Simulation summary

BaPbZr2O6 [I4mm, #107] by DFT-PBEsol → cell length a 5.883 angstrom, length of lattice vector c 8.418 angstrom, D_calc 7.101 g cm⁻³, mean nearest-neighbour distance 2.180 angstrom, smallest first-neighbour distance of oxygen 2.013 angstrom, maximum first-shell O–neighbour separation r_max 2.196 angstrom